Calculated properties

compound, symmetry, case, functional, remark, surface energy σ [J m⁻²]
AgSn4Se5, I4/m, "(110) surface, 6.5 Å film", r2SCAN+SOC, doubtful: it includes the strain energy of another functional's geometry, 0.26
AgAsO3, R-3, "(11-20) surface, 9.8 Å film", DFT-LDA, doubtful: it includes the strain energy of another functional's geometry, 0.79
Al2 Ga1 Ti3(100) slab, "C2/m, no. 12", 8.4 Å film, SevenNet-0 (machine-learned potential), -, 1.84
Ta3W5, P4/mmm, "(110) surface, 6.8 Å film", HSE06 hybrid DFT, doubtful: it includes the strain energy of another functional's geometry, 3.53
Sc5Co2, C2/c, "(110) surface, 10.8 Å film", DFT (PBEsol), -, 1.49
Ag4 Cu1(110) slab, "P4/nmm, no. 129", 8.1 Å film, HSE06 hybrid DFT, doubtful: it includes the strain energy of another functional's geometry, 0.89
NaBH4, P42/nmc, "(001) surface, 11.6 Å film", r2SCAN meta-GGA, -, 0.19
Sr2Cu, I4/mcm, "(101) surface, 7.7 Å film", HSEsol, doubtful: it includes the strain energy of another functional's geometry, 0.44
alpha-cristobalite GeO2(001) slab, "P4_12_12, no. 92", 10.8 Å film, DFT-LDA, doubtful: it includes the strain energy of another functional's geometry, 1.71
B12 Hf1(001) slab, "Fm-3m, no. 225", 11.0 Å film, HSE06 hybrid DFT, doubtful: it includes the strain energy of another functional's geometry, 4.14
Cs1 Ga1 H4(100) slab, "Pnma, no. 62", 14.8 Å film, r2SCAN+rVV10+SOC, doubtful: it includes the strain energy of another functional's geometry, 0.22
Ba1 Ca1(001) slab, "P4/nmm, no. 129", 9.0 Å film, PET-OMat-S (machine-learned potential), -, 0.22
Ir1 N3 Sr3(0001) slab, "P6_3/m, no. 176", 7.9 Å film, SG4, doubtful: it includes the strain energy of another functional's geometry, 0.67
Rh4PdAl5, P4/mmm, "(110) surface, 4.2 Å film", SevenNet-0 (machine-learned potential), -, 1.70
Rh7 V3(100) slab, "C2/m, no. 12", 13.3 Å film, SevenNet-l3i5 (machine-learned potential), -, 1.78
Mg3 Mo1 N4(100) slab, "C2/m, no. 12", 9.0 Å film, DFT (PBEsol), -, 0.71